DFT results

freestanding (111)-oriented monoclinic ZrO2 (P21/c) thin film with a thickness of 5 cation layers, bare slab subjected to a biaxial strain of +1.5% by r²SCAN+rVV10 (remark: not checked against measurements) → in-plane normal stress of the equally strained bulk along the 7.44 Å lattice vector (positive in tension) 5.31 GPa, yy component of the bulk stress tensor at equal strain (x along the 7.44 Å cell vector, z along the film normal, positive for tension) 3.48 GPa, bulk shear stress magnitude τ at the same strain (in-plane, along the 7.44 Å cell edge) 0.69 GPa, longitudinal surface stress along the 7.44 Å edge of the surface cell (negative if compressive) 3.99 N/m, surface stress in the in-plane direction orthogonal to the 7.44 Å edge of the surface cell (positive values tensile) 2.07 N/m, absolute off-diagonal component of the surface stress tensor, with one axis along the 7.44 Å cell edge 0.99 N/m